Calculated properties

[HISS + transition-state theory with r2SCAN prefactors] interstitial H2 in amorphous InGaZnO_x (In:Ga:Zn = 1:1:2), mean over sites beside voids (remark: a learned potential made the glass; not checked against measurements): log10 of the lowest-barrier hop's rate per second (charge 0, H2 moves to another place, at 100 °C) = -0.5, log10 of the lowest-barrier hop's rate per second (charge 0, H2 moves to another place, at 250 °C) = 3.2, log10 of the lowest-barrier hop's rate per second (charge 0, H2 moves to another place, at 400 °C) = 5.2
[r2SCAN+rVV10//rev-vdW-DF2] elementary step SiHI3* + * → SiI3* + H* on tetragonal WSi2(112) with Si termination (remark: the same calculation in rev-vdW-DF2 missed its lab check; further bonds break past the saddle): energy of the transition state relative to the gas-phase reactant = -0.49 eV
[optB88-vdW//r2SCAN+rVV10] clean RuO2(110), inhibitor layer of aniline (bound by aniline → C6H6N* + H*), 1.18 nm² cell (remark: r2SCAN+rVV10 missed its lab check on layers' densities and losses; another form of the layer is likelier; its electronic state is in doubt): saturation coverage (until sites run out or further molecules gain over 0.6 eV less than the first) = 2.6 molecules per nm²
[ωB97M-V/SMD//B3LYP-D4 with no outer waters] [In(C3H4N2)2(H2O)4]³⁺ complex in water, octahedral, singlet, ligand bound by 2 ring N, protonated at ring N ×2; ligand, in any protonation state: imidazole: Wiberg bond order from In to the ligand's ring N = 0.45, lowest Wiberg bond order from In to water = 0.28, highest Wiberg bond order from In to water = 0.29
[r2SCAN ΔSCF on r2SCAN+rVV10 geometries] clean CoSi2(111) surface with Si–Co–Si trilayer termination, Cl atom (bonded to Si and Co of the surface) of reacted TaCl5 (split into Cl3Ta (on Co and Si), Cl (on Si) and Cl (on Co and Si)), coverage 0.91 per nm² (remark: not checked against measurements; other products may be lower): core-level Cl 2p3/2 binding-energy shift (relative to Cl bonded to Ta in gaseous TaCl5, the mean over its unlike such atoms, after adding the adsorbate-free surface's work function) = -1.97 eV, initial-state part of the Cl 2p3/2 shift (relative to Cl bonded to Ta in gaseous TaCl5, the mean over its unlike such atoms, after adding the adsorbate-free surface's work function) = 0.54 eV, final-state (screening) part of the Cl 2p3/2 shift (relative to Cl bonded to Ta in gaseous TaCl5, the mean over its unlike such atoms, after adding the adsorbate-free surface's work function) = -2.51 eV
[HSE06 on r2SCAN+rVV10 geometries] AlN (wurtzite), Lu content 50% of cation sites, stress-free, one quasi-random Al24Lu24N48 cell, uniform polarization reversal through the layered hexagonal structure (remark: not checked against measurements): switching barrier = 116.7 meV per formula unit
[DFT (r2SCAN)] rutile GeO2 (P42/mnm), interstitial Mg, in the lowest form on its migration path (remark: not checked against measurements): lowest principal value of the elastic dipole (positive if it expands the crystal) (charge +2, Fermi level at the valence band top) = 7.3 eV, middle principal value of the elastic dipole (positive if it expands the crystal) (charge +2, Fermi level at the valence band top) = 19.7 eV, highest principal value of the elastic dipole (positive if it expands the crystal) (charge +2, Fermi level at the valence band top) = 32.1 eV
[TASK] undercoordinated In with one dangling bond, two bonds to P and one to O near the interface of Al2O3-capped, In-terminated InP(001), 0.4 Å into the InP from interface 1, the upper cation-terminated (001) face of InP against Al2O3 (remark: one site in one model; shallow levels aren't counted; includes a wider rearrangement of the stack): stable charge with the Fermi level at the VBM of InP = 1 e, stable charge with the Fermi level at the CBM of InP = -1 e
[ωB97X-D3(BJ)] intermediate of the gas-phase ligand exchange Rh(Me-amd)(CO)2 + AlH3 → RhH(CO)2 + AlH2(Me-amd), singlet, with both the old and the new bonds; Me-amd: N,N'-dimethylacetamidinate: Al-N distance (bond that the reaction forms) = 1.90 Å, Al-N Mayer bond order (bond that the reaction forms) = 0.77
[DFT (r2SCAN)] Al-terminated θ-CuAl2(110) / 6 atomic planes of rock-salt TiN(001) / Al-terminated θ-CuAl2(110) junction, listed from the bottom up, matched at 5:12:5 surface cells, strained by up to 2.8%, each crystal's close-packed rows turned from the last one's by 16° then 16° (remark: this method missed its lab check; an idealized interface; a lower structure may exist): work of adhesion (between the TiN and the upper CuAl2) = 1.17 J/m²
[rev-vdW-DF2] Ag adsorbed on a freestanding phosphorene monolayer (remark: depends on the cell's size; such values missed their lab check): transition level above valence band (0/-1) = 1.01 eV, transition level below conduction band (0/-1) = -0.23 eV, transition level relative to the vacuum level (0/-1) = -4.14 eV
[a mean-field microkinetic model on rev-vdW-DF2 (worse than guessing on published processes)] thermal ALD of Ru on Ru(0001) from Ru(tmm)(CO)3, then O2, then H2, doses: 10 Pa for 2 s then 100 Pa for 10 s then 100 Pa for 10 s, with 5 s purges, tmm: trimethylenemethane (remark: this model missed its lab check; the model has no sink for the precursor's carbon, so any that stays limits growth; no sign that the precursor is stable; the precursor may go on decomposing, so the real window may end far lower; the film may be impure): highest temperature of the ALD window (scanned from 50 to 400 °C) = 375 °C
[r2SCAN+rVV10//rev-vdW-DF2] *CH3OH → *CH3O + *H over Ir(211) (remark: not checked against measurements): reaction energy (each species adsorbed separately) = -0.87 eV
[transition-state theory on optB88-vdW//r2SCAN+rVV10] W native oxide, modeled as a-WO3 with 4.1 OH/nm², reaction MoCl5 → MoCl4* + Cl* at a full inhibitor layer of bis(dimethylamino)dimethylsilane (bound by SiMe2(NMe2)2 + 2 H* → SiC4H13N* + C2H7N; 2.0 per nm²), 1.46 nm² cell, gas at 10 Pa (remark: not checked against measurements; from a constrained structure, not a true saddle; one patch of a glass that a learned potential made; the reference layer relaxed to a lower form; with estimated vibrations): log10 of the rate constant of the reaction from the adsorbed state in s⁻¹ (400 °C) = 8.5
[RPBE on rescaled rev-vdW-DF2 geometries] inward migration of O at the C54-TiSi2(111) surface with Si termination, axes a < b < c, 1.5 O atoms/nm², from its most stable site up to 2.15 Å deep to that 2.15 to 4.3 Å deep (remark: not checked against measurements; the clean surface is partly reconstructed): overall barrier (without zero-point energy) = 0.57 eV
[DFT (r2SCAN)] interstitial H near the SiO2/Si(111) interface, 0.1 Å into the amorphous SiO2 from interface 2, bonded to 2 Si at charge +1, bonded to 1 Si at charge -1 (remark: one site in one model; the same calculation in HSE06 missed its lab check): effective correlation energy U (charge 0) = -0.05 eV
[r2SCAN+rVV10] pristine Mo(110), reaction Hf(NMe2)4 → Hf(NMe2)3* + NMe2* (Hf(NMe2)4 = tetrakis(dimethylamido)hafnium), 1.12 nm² cell (remark: not checked against measurements): reaction energy (from the separated reactants to the adsorbed products) = -3.84 eV
[PBE0-D3(BJ)/SMD//B3LYP-D4] Si–Si bond rupture on H₂O attack in aqueous medium (silicon represented by the cluster SiH2(OH)–SiH(SiH3)2), 3 further explicit waters, in pure water, direct path with no adduct (remark: this method missed its lab check): Gibbs energy barrier at 25 °C (largest rise from the reactants or any minimum reached first) = 79.3 kJ/mol, log10 of the Eyring rate per bond in s⁻¹ (25 °C, in pure water) = -1.1
[r2SCAN+rVV10] silicon (100) surface in the 2×1 reconstruction with one hydrogen atom at each end of every dimer, etch step (*Si)2(*SiH)CH + HCl(g) → (*Si)2CH2 + *SiHCl (HCl breaking the C-Si dimer bond; C in place of the reacting Si atom), 1.18 nm² cell (remark: its k-points omit Γ, so the gap may be too wide): highest occupied level of the slab (before the step, relative to vacuum) = -5.20 eV, lowest unoccupied level of the slab (before the step, relative to vacuum) = -3.55 eV
[r2SCAN+rVV10] Nd-doped anatase TiO2 with 2 Nd substituting for Ti and 1 oxygen vacancy per 12 formula units, lowest arrangement found, stress-free, space group P1 (remark: not checked against measurements; the anatase cell is partly reconstructed): effective coordination number of Nd = 6.1, largest displacement of Nd from its ideal site = 0.82 Å, largest displacement of O from its ideal site = 1.39 Å
[LAK + Boltzmann transport with a constant mean free path] Ni5Ge3 (C2/c), r2SCAN structure, axes c < b < a (remark: not checked against measurements): transverse orbital magnetoresistance Δρ/ρ (averaged over three axes, with field times mean free path at 100 T nm) = 4.0 %, transverse orbital magnetoresistance Δρ/ρ (averaged over three axes, with field times mean free path at 1000 T nm) = 86 %, longitudinal orbital magnetoresistance Δρ/ρ (averaged over three axes, with field times mean free path at 100 T nm) = 2.1 %, longitudinal orbital magnetoresistance Δρ/ρ (averaged over three axes, with field times mean free path at 1000 T nm) = 35 %
[PBEsol on r2SCAN+rVV10 geometries] Y-for-Hf substitution at the (110)-plane 180° ferroelectric domain wall in o-phase (Pca2_1) Hf0.5Zr0.5O2, with the tetragonal pattern reversed and the polar layers in register, cations ordered in planes that alternate along c, charge -1, defect at (0.5, 0.5, 0) of the non-polar parent's cell, one defect per 74 Å² of wall, wall moving with oxygen crossing the cation plane (remark: not checked against measurements; depends on the cell's width; uncorrected for its images' field, which can attract the wall): barrier for the wall to step through the defect (easier direction) = 0.200 eV, barrier for the wall to step through the defect (harder direction) = 0.352 eV, highest overall climb for the wall to pass the defect (easier direction) = 0.370 eV, highest overall climb for the wall to pass the defect (harder direction) = 0.384 eV
[ωB97M-V/C-PCM//B3LYP-D4] Hf-O bond breaking by H2O in the water-solvated Hf(OH)2F-OHf(OH)3 cluster model of HfO2, 3 further explicit waters, in pure water, hydrolysis (remark: this method missed its lab check; includes the metal's uptake of water; the metal may hold too few waters; forms with a further bridge, which can be much lower, were left out): Gibbs energy of the reactant complex relative to the separated reactants (25 °C) = -178.2 kJ/mol, Gibbs energy of the transition state relative to the separated reactants (Hf-O breaks, 25 °C) = -109.0 kJ/mol, Gibbs energy of the product complex relative to the separated reactants (25 °C) = -125.5 kJ/mol
[r2SCAN+rVV10//rev-vdW-DF2] conversion of adsorbed Co(CH2CHCH2)(CO)3 and adsorbed oxygen into adsorbed Co(CH2CHCH)(CO)3 and adsorbed OH on Co(0001) (remark: this method puts whole depositions too far uphill; its magnetic state may differ from rev-vdW-DF2's): reaction energy (each species adsorbed separately) = -0.40 eV
[HSE06 on r2SCAN geometries] amorphous In-Ga-Zn oxide (In:Ga:Zn = 4:2:3), In atom (bonded to 6 O; 3.99 Å from the defect) at an O vacancy (charge +2; the missing O was bonded to 1 In, 1 Ga and 1 Zn; nearest metals Zn at 2.2 Å, In at 2.2 Å, Ga at 2.3 Å, Zn at 3.3 Å and In at 3.4 Å) (remark: such values missed their lab check, which had only other elements; a learned potential made the glass): quadrupole coupling C_Q of ¹¹⁵In = -110 MHz
[ωB97M-V//ωB97X-D3(BJ)] dissociation of gaseous ZnH(CF3) into ZnH and CF3 (remark: not checked against measurements): bond dissociation energy at 0 K = 3.22 eV
[rev-vdW-DF2] reaction SiF* + H* → HF* + Si* on Si-terminated Mo5Si3(110) (remark: this method missed its lab check): activation barrier from the separately adsorbed reactants = 2.47 eV
[HSE06 on r2SCAN+rVV10 geometries] tetragonal (P42/nmc) Hf0.5Zr0.5O2 with Mg on 3.12% of the cation sites and compensating vacancies on 1.56% of the O sites, clamped to the polar phase's (111) plane at +2% biaxial strain, in its own lowest orientation, one quasi-random Zr16Hf15MgO63 cell (remark: the same calculation in r2SCAN+rVV10 missed its lab check; the tetragonal cell is distorted, and is tetragonal only on average): energy relative to the polar Pca21 film = 14.6 meV per formula unit
[RPBE] interstitial H at the Si-terminated CoSi2(111)/Ta-terminated WC-type TaN(0001) coincidence interface, one solute atom per 0.86 nm², matched at 7:12 surface cells, rotated by 10.9°, TaN strained by -2.2% and -2.2% (remark: the same calculation in r2SCAN missed its lab check; an idealized interface, with no sites tried inside the TaN; the conductor would break within itself first): Rice-Wang change in the work of separation per solute atom (negative if embrittling) (solute on the CoSi2 fracture surface) = -0.09 eV
[RPBE] a single Re adatom on W(110), unreacted with the surface (remark: the same calculation in r2SCAN+rVV10 missed its lab check): binding energy against the free atom (positive if bound) = 6.25 eV
[PBEsol + a wind-force scattering model] Ni5Al3 (Cmmm), hop of a host Al atom into an adjacent Al vacancy, 3.31 Å jump with fractional vector 0.5, 0.06, 0, from the 4j Al site to an equivalent one, with the a axis shorter than b (remark: the same calculation in r2SCAN missed its lab check; its sign is often wrong in transition metals): electron-wind coefficient K, the wind's effective charge times the resistivity (negative if pushed along the electron flow) (current along the jump) = 78 μΩ cm
[HSE06 ΔSCF on r2SCAN geometries] amorphous In-Ga-Zn oxide (In:Ga:Zn = 2:2:1), O atom (neighbours Ga at 1.80 Å (which has 4 O), Zn at 1.96 Å (4 O), In at 2.16 Å (6 O); H at 2.27 Å; 2.28 Å from the defect) at interstitial H (charge -1; as H on metal; nearest metals In at 1.8 Å, In at 2.0 Å, Ga at 2.8 Å, In at 3.1 Å and Zn at 3.2 Å) (remark: not checked against measurements; a learned potential made the glass; usually not the lowest form at this charge; without the cell's charged background, about 0.2 eV higher per unit of positive charge): core-level O 1s binding-energy shift (relative to its element's mean in the defect-free film) = -0.31 eV